Calculated properties

1. CuAu5Sn4, (110) film, about 12 Å thick, with Si for the outermost Sn: PBEsol DOS within ~0.2 eV of EF 0.430 states/eV per atom
2. WCo4Al (space group P-3m1), (10-10) surface, 4.0 Å film: HSE06 DOS within ~0.2 eV of EF 0.307 states/eV per atom, electron spin polarization in an energy window around EF 11.78 %, highest spin moment of any atom 2.250 Bohr magnetons
3. Li2UN2 (space group P-3m1), (11-20) surface, 3.4 Å film: PBEsol+D4 DOS within ~0.2 eV of EF 0.937 states/eV per atom, electron spin polarization in an energy window around EF 76.64 %, highest spin moment of any atom 1.044 Bohr magnetons
4. MgAl2B6 (space group P6/mmm), (10-10) surface, 18.2 Å film: r2SCAN DOS within ~0.2 eV of EF 0.130 states/eV per atom
5. tetragonal AuZn2Ga (space group P4/mmm), (110) slab, thickness t = 9.8 Å: HSE12 DOS within ~0.2 eV of EF 0.194 states/eV per atom
6. tetragonal ordered Zr0.25Ti0.75N (space group I4/mmm), (100) slab, thickness t = 10.8 Å: EV93 DOS within ~0.2 eV of EF 0.438 states/eV per atom
7. orthorhombic PtPd5Cu6 (space group Cmmm), (010) slab, thickness t = 12.6 Å: HSE06 (remark: doubtful) DOS within ~0.2 eV of EF 0.368 states/eV per atom
8. Pd8Al2Sb (space group C2/m), (110) surface, 11.6 Å film: r2SCAN DOS within ~0.2 eV of EF 0.378 states/eV per atom
9. tetragonal TiAgZnIn (space group P4mm), (110) slab, thickness t = 4.2 Å: r2SCAN DOS within ~0.2 eV of EF 0.941 states/eV per atom
10. rhombohedral Ba2IrNiZn6 (space group R-3m): vdW-DF3-opt1 DOS within ~0.2 eV of EF 0.395 states/eV per atom
11. tetragonal ordered W1.5Mo0.5Cr (space group P4/mmm): PBEsol DOS within ~0.2 eV of EF 0.569 states/eV per atom, GH 133.6 GPa, Hill-averaged Young's modulus 348.9 GPa, elastic stiffness c11 521.6 GPa, elastic stiffness c12 173.6 GPa, elastic stiffness c13 195.6 GPa
12. tetragonal Ti3Ir2Pt (space group P4/mmm): PBEsol DOS within ~0.2 eV of EF 1.001 states/eV per atom, GH 85.55 GPa, Hill-averaged Young's modulus 228.9 GPa, elastic stiffness c11 370.0 GPa, elastic stiffness c12 157.3 GPa, elastic stiffness c13 175.9 GPa
13. orthorhombic Sc5ZrRu6 (space group Immm), (001) slab, thickness t = 13.5 Å: r2SCAN DOS within ~0.2 eV of EF 0.581 states/eV per atom
14. ScVO3 (space group R-3), (11-20) surface, 10.3 Å film: AM05 DOS within ~0.2 eV of EF 0.486 states/eV per atom, electron spin polarization in an energy window around EF 99.62 %, highest spin moment of any atom 2.009 Bohr magnetons
15. MnCuGa (space group P-62m), (10-10) surface, 20.1 Å film: PBEsol DOS within ~0.2 eV of EF 0.586 states/eV per atom, electron spin polarization in an energy window around EF -41.75 %, highest spin moment of any atom 3.464 Bohr magnetons
16. trigonal La2Pd6Sn (space group P-3m1): r2SCAN+SOC DOS within ~0.2 eV of EF 0.552 states/eV per atom
17. orthorhombic PtAu5 (space group Cmmm), (010) slab, thickness t = 17.9 Å: r2SCAN (remark: doubtful: the k-mesh, or the interpolation on it, may be too coarse) DOS within ~0.2 eV of EF 0.289 states/eV per atom
18. Hf2Co6B, (111) film, ~9 Å thick, indexed on the ordered crystal's axes: PBEsol DOS within ~0.2 eV of EF 0.972 states/eV per atom, electron spin polarization in an energy window around EF -53.84 %, highest spin moment of any atom 0.694 Bohr magnetons
19. Ru2BiO6 (space group P-31m), (11-20) surface, 5.2 Å film: HSE06 DOS within ~0.2 eV of EF 0.403 states/eV per atom
20. ZrTiSi (space group P4/nmm), (100) surface, 5.6 Å film: WC DOS within ~0.2 eV of EF 1.385 states/eV per atom
21. Cu5Ge (space group C2/m), (100) surface, 7.6 Å film: r2SCAN (remark: doubtful) DOS within ~0.2 eV of EF 0.256 states/eV per atom
22. LaCoBN (space group P4/nmm), (100) surface, 16.6 Å film: BLYP DOS within ~0.2 eV of EF 0.263 states/eV per atom
23. trigonal ordered In0.5Al1.5NP (space group P3m1): r2SCAN DOS within ~0.2 eV of EF 0.074 states/eV per atom, GH 52.04 GPa, Hill-averaged Young's modulus 135.0 GPa, elastic stiffness c11 167.8 GPa, elastic stiffness c12 74.43 GPa, elastic stiffness c13 67.55 GPa
24. monoclinic Ta5Co (space group C2/m), (100) slab, thickness t = 19.2 Å: N12 DOS within ~0.2 eV of EF 1.025 states/eV per atom